crystal	method	remark	effective gate work function φm,eff [eV]
interface between crystalline Hf3Cd and Al2O3, with 7 O/nm² at the interface	DFT-r2SCAN	a learned potential made the glass; this method failed its lab check	3.496
interface between Nb and HfO2	DFT-r2SCAN	a learned potential made the glass; this method failed a lab check: effective work function on HfO₂	3.738